CaEuSi2P4 (space group No. 82) by r2SCAN+rVV10 → max. atomic moment 6.81 μB, magnetization 0.47 T, energy of the lowest non-ferromagnetic order relative to the ferromagnetic state 1 meV per magnetic atom
Tl3MnO4 (space group No. 173) by r2SCAN+U → magnetization M 0.25 Bohr magnetons per atom